Computed values

At the r²SCAN+rVV10 level, F-43m GaN(110) on F-43m LiZnP(110) shows a work of separation of 1.10 J/m², a shortest distance across of 1.96 Å and an interface dipole of 0.50 eV.
According to r²SCAN+rVV10, cubic SiGe (110) deposited on tetragonal Ga2AsP (112) [zincblende (110)], fit 2 has a work of separation of 2.46 J/m², a shortest distance across of 2.29 Å and an interface dipole of 0.25 eV.
At the r²SCAN+rVV10 level, rocksaline MgMoN2 (10-12) deposited on orthorhombic SrZrO3 (010) shows a work of separation of 1.87 J/m², a shortest distance across of 2.02 Å and an interface dipole of 1.24 eV.
According to r²SCAN+rVV10, antiperovskite Sr3BiN (100) deposited on tetragonal SrWO4 (001) has a work of separation of 1.23 J/m², a shortest distance across of 1.84 Å and an interface dipole of -0.84 eV.
According to r²SCAN+rVV10, cubic VN (100) deposited on matlockite-type PbBrF (001) (remark: this method failed a lab check: work of separation) has a work of separation of 0.50 J/m².
At the r²SCAN+rVV10 level, trigonal Sb2Te (0001) deposited on monoclinic Bi2O3 (010) (remark: this method failed a lab check: work of separation) shows a work of separation of 0.32 J/m².
According to r²SCAN+rVV10, CuZn(110) on MgO(001) (rock salt structure) (remark: this method failed a lab check: a work of adhesion's change between two substrates) has a work of separation of 0.62 J/m², a work of adhesion (at most twice the metal's surface energy) of 0.62 J/m² and a contact angle of 128 degrees.
According to r²SCAN+rVV10, hexagonal Cr2AlC (0001) deposited on D88 Ti5Si3 (0001) has a work of separation of 5.08 J/m², a shortest distance across of 2.41 Å and a contact potential of 0.32 eV.
According to r²SCAN+rVV10, cubic PtSn2 (110) deposited on fcc Pt (110) has a work of separation of 3.11 J/m², a shortest distance across of 2.57 Å and a contact potential of -0.95 eV.
At the r²SCAN+rVV10 level, Fm-3m PtSn2(110) on I4/mcm Zr2Si(001) shows a work of separation of 2.88 J/m², a shortest distance across of 2.72 Å and a contact potential of 0.39 eV.
According to r²SCAN+rVV10, γ-Sr2GeSe4 (100) deposited on orthorhombic GeSe (001) has a work of separation of 0.47 J/m², a shortest distance across of 2.84 Å and an interface dipole of -1.14 eV.
According to r²SCAN+rVV10, a W (110) coating on NbSi2 (0001) (remark: this method failed its lab check) has a work of separation of 5.08 J/m², a work of adhesion (at most twice the metal's surface energy) of 5.08 J/m² and a contact angle of 73 degrees.
At the r²SCAN+rVV10 level, Pnma Na2S5(110) on F-43m InP(110) shows a work of separation of 0.61 J/m², a shortest distance across of 2.14 Å and an interface dipole of -0.94 eV.
According to r²SCAN+rVV10, orthorhombic Ba2ZnSb2 (010) deposited on rhombohedral BaNiF6 (10-10) has a work of separation of 3.39 J/m², a shortest distance across of 1.94 Å and an interface dipole of -4.00 eV.
At the r²SCAN+rVV10 level, P21212 Pd7Se4(100) on R-3m GeSb2Te4(0001) (remark: this method failed a lab check: work of separation) shows a work of separation of 1.02 J/m².
At the r²SCAN+rVV10 level, Im-3m Nb(110) on Pnma CaSnO3(001) (remark: this method failed a lab check: work of separation) shows a work of separation of 3.86 J/m².